First-principles data

Compound & Symmetry & Method & Result \\
\hline
Ba$_3$Mn$_2$Cd$_4$Sb$_6$ (barium manganese cadmium antimonide) & C2/m, No. 12 & r2SCAN+rVV10 & electron mass in the lightest direction 0.30 mₑ; electron mass in the heaviest direction 1.60 mₑ; density-of-states mass of the electrons 0.96 mₑ; electrons' distance to the next band at their edge 0.04 eV; electrons' least distance to the next band, among the states near their edge 0.03 eV; distance from the electrons' edge to the other spin's 0.00 eV \\
BaHfSeS$_2$ & Pnma, No. 62 & DFT-r2SCAN & electron mass in the lightest direction 0.23 mₑ; electron mass in the heaviest direction 0.51 mₑ; density-of-states mass of the electrons 0.40 mₑ; electrons' distance to the next band at their edge 0.12 eV; electrons' least distance to the next band, among the states near their edge 0.09 eV; distance from the electrons' edge to the other spin's 0.00 eV \\
SrMg5Sb2As2 & P-3m1 & DFT-r2SCAN & electron mass in the lightest direction 0.27 mₑ; electron mass in the heaviest direction 1.54 mₑ; density-of-states mass of the electrons 1.54 mₑ; electrons' distance to the next band at their edge 0.38 eV; electrons' least distance to the next band, among the states near their edge 0.07 eV; distance from the electrons' edge to the other spin's 0.00 eV \\
3R-zirconium dichloride & - & a calculation of effective masses (r2SCAN on HSE06+D3's structure, without spin-orbit coupling) & electron mass in the lightest direction 0.75 mₑ; electron mass in the heaviest direction 0.85 mₑ; density-of-states mass of the electrons 2.52 mₑ; electrons' distance to the next band at their edge 1.17 eV; electrons' least distance to the next band, among the states near their edge 0.62 eV; mean hole mass 0.68 mₑ \\
niobium oxide dibromide & C2, No. 5 & DFT-r2SCAN & electron mass in the lightest direction 0.46 mₑ; electron mass in the heaviest direction 9.98 mₑ; density-of-states mass of the electrons 1.63 mₑ; electrons' distance to the next band at their edge 0.61 eV; electrons' least distance to the next band, among the states near their edge 0.28 eV; hole mass in the lightest direction 5.95 mₑ \\
InSnSeCl & Pmn2$_1$, No. 31 & DFT-r2SCAN & electron mass in the lightest direction 0.13 mₑ; electron mass in the heaviest direction 0.52 mₑ; density-of-states mass of the electrons 0.39 mₑ; electrons' distance to the next band at their edge 0.82 eV; electrons' least distance to the next band, among the states near their edge 0.63 eV; hole mass in the lightest direction 0.11 mₑ \\
ordered In$_{0.5}$Ga$_{0.5}$S & P$\bar{1}$, No. 2 & DFT-r2SCAN & electron mass in the lightest direction 0.26 mₑ; electron mass in the heaviest direction 0.58 mₑ; density-of-states mass of the electrons 0.40 mₑ; electrons' distance to the next band at their edge 0.20 eV; electrons' least distance to the next band, among the states near their edge 0.14 eV; hole mass in the lightest direction 0.16 mₑ \\
lead(II) oxide & R$\bar{3}$, No. 148 & DFT-PBE & electron mass in the lightest direction 0.62 mₑ; electron mass in the heaviest direction 2.482 mₑ; density-of-states mass of the electrons 1.47 mₑ; electrons' distance to the next band at their edge 1.17 eV; hole mass in the lightest direction 0.938 mₑ; hole mass in the heaviest direction 2.325 mₑ \\
CaIn$_2$P$_2$ (calcium indium phosphide) & P6$_3$/mmc, No. 194 & DFT-r2SCAN & electron mass in the lightest direction 0.22 mₑ; electron mass in the heaviest direction 0.34 mₑ; density-of-states mass of the electrons 0.60 mₑ; electrons' distance to the next band at their edge 0.32 eV; electrons' least distance to the next band, among the states near their edge 0.16 eV; distance from the electrons' edge to the other spin's 0.00 eV \\
Ra2ZnN2 & I4/mmm & r2SCAN+rVV10 & electron mass in the lightest direction 0.42 mₑ; electron mass in the heaviest direction 1.24 mₑ; density-of-states mass of the electrons 1.79 mₑ; electrons' distance to the next band at their edge 0.79 eV; electrons' least distance to the next band, among the states near their edge 0.67 eV; distance from the electrons' edge to the other spin's 0.00 eV \\
Cs$_2$ReI$_6$ (cesium rhenium iodide) & Fm$\bar{3}$m, No. 225 & r2SCAN+rVV10 & electron mass in the lightest direction 1.26 mₑ; electron mass in the heaviest direction 1.26 mₑ; density-of-states mass of the electrons 1.88 mₑ; electrons' distance to the next band at their edge 0.32 eV; electrons' least distance to the next band, among the states near their edge 0.17 eV; distance from the electrons' edge to the other spin's 0.00 eV \\
Hg$_2$UO$_4$ (mercury uranium oxide) & P2/m, No. 10 & r2SCAN+rVV10 & electron mass in the lightest direction 2.55 mₑ; electron mass in the heaviest direction 9.65 mₑ; density-of-states mass of the electrons 5.40 mₑ; electrons' distance to the next band at their edge 0.23 eV; electrons' least distance to the next band, among the states near their edge 0.12 eV; hole mass in the lightest direction 0.95 mₑ \\